formula	space group	system	method	remark	result
chlorinated monoclinic HfO2(-111), with 2.3 terminal Cl and 6.9 bridging Cl per nm²	-	one impact of a neutral 15 eV Ar atom, incident along the normal, aimed at a point 0.1 Å from the highest atom, which is Cl, on a line that passes 0.07 Å from Cl 2.1 Å above the top and 0.70 Å from Hf 0.2 Å below the top, slab at 0 K, depths below the host's highest atom, negative above it	r²SCAN molecular dynamics	the total energy wasn't well conserved; one trajectory, not a mean	increase in potential energy at t = 98.8 fs 9.41 eV; increase in potential energy at t = 133.9 fs 8.28 eV; increase in potential energy at t = 166.9 fs 7.17 eV; increase in potential energy at t = 208.9 fs 7.52 eV; increase in potential energy at t = 292.9 fs 6.49 eV
WF6* + Zn* → WF5* + ZnF* on W(110)	-	-	RPBE//rev-vdW-DF2	an adsorbed state has a lower form, perhaps behind a barrier; only an estimate, as no saddle converged; further bonds break past the saddle	activation energy relative to the separately adsorbed reactants 0.23 eV
α-cristobalite SiO2(101) slab bearing 4.9 single silanols (≡Si-OH) per square nanometer of surface	-	band of the rock of CH3 bonded to O (6 modes per cell) at the reacting site before the step O-Hf(OMe)3* + H2S → O-Hf(OMe)2(SH)* + MeOH (earlier: Hf(OMe)4 monomer binds at O-H and loses OMe as MeOH), 1.6 nm² per periodic cell	r²SCAN+rVV10	not checked against measurements	surface-normal component of the infrared intensity per cell 6.8 km/mol
1T-PtSe2 (monolayer, free-standing), defect: Sn adatom	-	-	r²SCAN+rVV10	depends on the cell's size; not checked against measurements	binding energy of the free neutral atom to the sheet (positive if bound) 2.16 eV
single W atom adsorbed on the Ir(111) surface at a biaxial tensile strain of 1.5%	-	-	GGA-PBEsol	the same calculation in r2SCAN+rVV10 missed its lab check on metal adatoms	adsorption energy relative to the free atom (negative = bound) -7.674 eV
zinc-blende GaAs	F-43m	Ga on As's site next to N on As's site, charge 0, spin 1, about Cs symmetry, nucleus: Ga with 4 Ga at 2.44 to 2.59 Å, part of the defect and with the most spin	DD-PBE0 on HSE06 geometries	the ground state is unsure	net spin within the atom's Voronoi cell 0.472 electrons
Cu growth on Cu(111) by thermal ALD from Cu(P(CH3)3)(acetylacetonate) and then N2O	-	doses: 10 Pa for 2 s then 100 Pa for 10 s, with 5 s purges, acac: acetylacetonate	a mean-field microkinetic model on rev-vdW-DF2 (worse than guessing on published processes)	this model missed its lab check; the model has no sink for the precursor's carbon, so any that stays limits growth; saturation is unsure, as dense layers rebuild the surface; unlimited, CVD-like growth from an endless supply of gas, with solid C favoured	net per-cycle Cu growth at 100 °C 61 atoms/nm²; net per-cycle Cu growth at 300 °C 1100 atoms/nm²; net per-cycle Cu growth at 400 °C 2300 atoms/nm²
F2 adsorbed on bare AlN(10-10)	-	coverage 1.08 per nm², reacted: split into 2 × F (on Al), 1 F-F bond opened	r²SCAN+rVV10	-	net Bader charge of the original adsorbate species -1.84 e; vacuum-level change caused by the adsorbate 0.78 eV
α-Al2O3	-	C-C pair (C_{O}–C_{Al}), charge 0, spin 1/2, about C1 symmetry, nucleus: O with 4 Al at 1.86 to 1.98 Å, 2.78 Å from the atom with the most spin	PBEsol on HSE06 geometries	-	isotropic hyperfine parameter a for ¹⁷O -12.4 MHz; axial component of the ¹⁷O hyperfine tensor, (A∥ − A_iso)/2 -6.60 MHz; ¹⁷O quadrupolar coupling constant CQ 2.09 MHz; net spin within the atom's Voronoi cell 0.041 electrons
a regular C-C bond with added N near the interface of SiO2 on the polar faces of 4H-SiC (model 4)	-	1.1 Å into the 4H-SiC from interface 1, the Si face, (0001), of 4H-SiC against SiO2	r2SCAN meta-GGA	one site in one model; the passivant doesn't stay bonded at the defect; the defect moves or rebonds away from this site; includes a wider rearrangement of the stack; not checked against measurements	detachment energy of nitrogen as a free atom, with the charge state staying at 0 3.75 eV; N binding energy Eb (vs. free atom, positive = bound, EF at the 4H-SiC VBM) 4.87 eV; N removal energy referenced to the free atom at EF = (Ec + Ev)/2 of 4H-SiC (positive if bound) 3.75 eV
diamond cubic Si	-	S-Pt pair (S_{Si}–Pt_{Si}), total spin moment of 1 μB in the -1 charge state and 0 μB in the -2 charge state, with a metastable structure in the -1 charge state	HSE06 hybrid DFT	it has rearranged away from the named sites; one charge is never the lowest (negative U); such barriers missed their lab check, and real ones can be far lower	classical barrier to electron trapping by the defect in charge state -1, from configuration-coordinate curves 0.49 eV; nonradiative electron capture barrier in the Marcus approximation, charge state -1 before capture 0.87 eV; Eb (Marcus), hole capture, q = -2 0.07 eV
substitutional B on the W site in amorphous W2C	-	average over sites	PBEsol on r²SCAN geometries	not checked against measurements; a learned potential made the glass; sites were chosen for an easy hop of the host's atom	barrier to jump into a neighbouring W vacancy 1.00 eV
monoclinic ZrO2	-	Hf_{i} diffusion, path: the lowest for long-range travel along one line, charge +2	r2SCAN meta-GGA	a rival form or path lies close; not checked against measurements	strain derivative of the migration barrier for biaxial strain in the (001) plane (tensile positive) -55 meV/%; strain derivative of the migration barrier for uniaxial stress along [100] (tensile strain positive) 62 meV/%
beta-Si3N4	-	S substituting for N (S_{N}), site: N 2c (3-fold axis), charge state: -1, 1E20 defects/cc, w/o free-carrier scattering	HSE06 (partly with r²SCAN force constants) + T-matrix and Boltzmann transport	the same calculation in r2SCAN missed its lab check on dopants that give free carriers; the defect's scattering is probably a little low; this method makes the pure crystal's conductivity far too high	300 K lattice thermal conductivity k⊥c 78.7 W m⁻¹ K⁻¹; c-axis lattice thermal conductivity κL at 300 K 148 W m⁻¹ K⁻¹
bixbyite In2O3	Ia-3	Co on In's site, charge -1, spin 3/2, on the In site with 6 O at a mean 2.19 Å, about C2 symmetry, nucleus: In with 6 O at 2.15 to 2.24 Å, 3.32 Å from the atom with the most spin, mean of 2 alike	PBEsol on HSE06 geometries	-	net spin within the atom's Voronoi cell 0.001 electrons
Os2Al3	I4/mmm, No. 139	freestanding 0.67 nm (101) film, 11 atomic planes thick, aluminum outermost on each side, initially 0.59 Å from the aluminum plane beneath, conduction along [010] at 300 K	PBEsol on rescaled r²SCAN geometries	not checked against measurements	ballistic conductance per unit width at E − EF = -0.2 eV 4.89 G₀/nm; ballistic conductance per unit width at E − EF = -0.1 eV 6.25 G₀/nm; ballistic conductance per unit width at E − EF = +0.1 eV 4.25 G₀/nm; ballistic conductance per unit width at E − EF = +0.2 eV 4.02 G₀/nm
periclase (MgO)	-	Ti-Na pair (Ti_{Mg}–Na_{Mg}), charge -1, spin 1, about C2v symmetry, nucleus: Ti with 6 O at 2.13 to 2.20 Å, part of the defect and with the most spin	PBEsol on HSE06 geometries	-	net spin within the atom's Voronoi cell 1.586 electrons
near-interface O dangling bond bonded to two Al for a-Al2O3 on 1L-MoS2	-	1.2 Å into the amorphous Al2O3 from interface 1, total charge 0, reaction: O-H → bare O + H on a nearby anion	RPBE	one path at one site in one model; the end is hardly a minimum; not checked against measurements	activation energy of the reverse reaction 0.03 eV; ΔE_rxn 0.07 eV
bond-breaking step H2O* → OH* + hydrogen adatom on ruthenium (10-15) with a preadsorbed C2H5 density of 5.9 nm⁻²	-	slab cell with a surface area of 1.35 nm²	optB88-vdW//rev-vdW-DF2	the same calculation in rev-vdW-DF2 missed its lab check on clean surfaces' barriers; the layer has a lower arrangement that the search missed; the search may have missed a lower arrangement of the layer; any barrier to entering the layer is left out	energy of the activated complex relative to the reactant in the gas phase 0.35 eV
Si-N bond breaking by H2O (NH3-assisted, aqueous, Si3N4 cluster model Si(NH2)2(OH)-N(SiH3)2)	-	plus 3 explicit H2O, etchant conc. 1 M, proceeding associatively	ωB97M-V/SMD//B3LYP-D4	this method missed its lab check	electronic energy ΔE of the prereaction complex referenced to the free reactants -43.2 kJ/mol; electronic energy of TS1 (Si–O bond formation and 2 H transfers) relative to the separated reactants -0.3 kJ/mol; electronic energy of the adduct intermediate relative to the separated reactants -67.3 kJ/mol; electronic energy of TS2 (Si-N bond cleavage) relative to the separated reactants 9.7 kJ/mol; Eel(product complex) − Eel(separated reactants) -95.8 kJ/mol
hexagonal MoTe2	-	La substituting for Mo (La_{Mo}), Δμi = 0 for all elements, relative to the elemental phases	HSE06 hybrid DFT	a hybrid suits this metal reservoir poorly; not checked against measurements	midgap formation energy -0.29 eV; ground-state defect charge for EF − EV = Eg/2 -1 e; formation energy at the VBM for charge state 0 -0.11 eV; formation energy at the VBM for charge state -1 0.31 eV; formation energy at the VBM for charge state -2 1.04 eV; formation energy at the VBM for charge state -3 2.11 eV
α-Ge	-	P-P pair (P_{Ge}–P_{Ge}), total spin moment of 0 μB in the +2 charge state and 1 μB in the +1 charge state	HSE06 hybrid DFT	the pair isn't bound at some charges; such barriers missed their lab check, and real ones can be far lower	Eb,p (classical, CC diagram, q = +1 before capture) 0.03 eV
amorphous Ga2O3	-	reaction Ga-O + H2 → Ga-H + H-O of one molecule with one Ga-O bond, at one 1.92 Å bond picked as typical, with the attacked Ga bonded to 5 O, and the leaving O to 3 Ga at angles of 113° and 115° to the bond	r²SCAN on r²SCAN+rVV10 geometries	the same calculation in r2SCAN+rVV10 missed its lab check on reaction energies; a learned potential made the glass; other bonds change too; the search is unsure in glasses with a metal; reducing the cations instead may be far more favourable	reaction energy relative to the gas-phase molecule and the pristine glass (negative = exothermic) 1.13 eV
additional cobalt atom in an amorphous Si-rich SiN:H matrix with 13 atomic percent hydrogen	-	net charge -1, Fermi energy at midgap, cell average over ground-state sites	r²SCAN+rVV10 on r²SCAN geometries	not checked against measurements; the glass is a bond-switching model	solution energy with respect to elemental bulk Co 0.85 eV; solution energy with a gas-phase Co atom as reference -4.04 eV
Rh(CH2CHCH2)(CO)2 on CH2CHCH2/Rh(111) at a precoverage of 2.0 CH2CHCH2/nm²	-	slab cell with a surface area of 1.01 nm²	rev-vdW-DF2	this method missed its lab check on clean surfaces	binding energy to the surface (negative if bound) -3.21 eV; ΔE_ads relative to the clean surface (positive = weaker adsorption) 0.06 eV
a-InGaZnO (In:Ga:Zn = 2:1:1)	-	O atom (bonded to 3 In and 1 Zn; 2.68 Å from the defect) at an O vacancy (charge 0; the missing O was bonded to 3 In and 1 Zn; nearest metals Zn at 1.5 Å, In at 2.1 Å, In at 2.1 Å, In at 2.6 Å and In at 3.5 Å)	r2SCAN meta-GGA	not checked against measurements; a learned potential made the glass; it may ionize in a larger cell; with the core hole its sign may differ	initial-state contribution to the O 1s binding energy shift from the average over O atoms in the defect-free film -0.12 eV; defect-induced initial-state shift in the O 1s binding energy of the same atom 0.30 eV
reaction MoO2(acac)2* → MoO2(CH3C(O)CC(CH3)O)(acac)* + H* on Mo(110) precovered with 14.3 Zn per nm²	-	1.75 nm² cell, acac: acetylacetonate	optB88-vdW//rev-vdW-DF2	the same calculation in rev-vdW-DF2 missed its lab check on clean surfaces' barriers	reaction barrier measured from the adsorbed reactant 2.12 eV; energy of the activated complex relative to the reactant in the gas phase 0.17 eV
gaseous V(NEtMe)2	-	name: bis(ethylmethylamido)vanadium	binary-encounter-Bethe (BEB) theory on Hartree-Fock orbitals with an ωB97M-V threshold	not checked against measurements	total ionisation cross section σ_ion for 8 eV electrons 0.100 Å²; total ionisation cross section σ_ion for 10 eV electrons 0.800 Å²
protolytic elimination of HCl from SiCl4 + (CH3)2NNH2 to form SiCl3NHN(CH3)2 in the gas phase	-	-	transition-state theory with Eckart tunneling on PW6B95-D3(BJ)//ωB97X-D3(BJ)	the same calculation in ωB97M-V missed its lab check on rates	log10 k at 100 °C (high-pressure limit, k in cm³ molecule⁻¹ s⁻¹) -25.0; log10 k at 200 °C (high-pressure limit, k in cm³ molecule⁻¹ s⁻¹) -22.9; log10 k at 300 °C (high-pressure limit, k in cm³ molecule⁻¹ s⁻¹) -21.5; log10 k at 400 °C (high-pressure limit, k in cm³ molecule⁻¹ s⁻¹) -20.5
AlAs	F-43m, No. 216	pulled along [111] under a steady isostatic pressure of 4 GPa, otherwise free to deform, stress and strain zeroed after pressurization	r2SCAN meta-GGA	-	ΔH at tensile strain ε = 1% 1.0 meV atom⁻¹; ΔH at tensile strain ε = 2.5% 6.3 meV atom⁻¹; ΔH at tensile strain ε = 5% 24.9 meV atom⁻¹; ΔH at tensile strain ε = 7.5% 54.9 meV atom⁻¹; ΔH at tensile strain ε = 10% 95.4 meV atom⁻¹; ΔH at tensile strain ε = 12.5% 144.8 meV atom⁻¹
CH2CH2N(CH2)CH2(a) → CH2CHN(CH2)CH2(a) + H(a) on the Al-terminated (10-11) face of Ni2Al3	-	-	rev-vdW-DF2	-	C-H bond length in the transition state (breaking bond) 1.62 Å; magnitude of the imaginary frequency at the transition state in the rigid-slab approximation 648 1/cm; Bader charge on the adsorbate in the transition state (net) -2.10 e; ΔZPE‡ (forward) -0.15 eV
amorphous Ga-Zn-O with Ga:Zn = 5:1	-	Ga atom (bonded to 4 O; 3.24 Å from the defect) at interstitial H (charge +1; as a hydroxyl; nearest metals Ga at 2.4 Å, Ga at 2.4 Å, Ga at 2.4 Å, Ga at 2.5 Å and Ga at 2.9 Å)	LAK on r²SCAN geometries	such values missed their lab check; a learned potential made the glass	⁷¹Ga NMR quadrupolar coupling parameter C_Q -11.0 MHz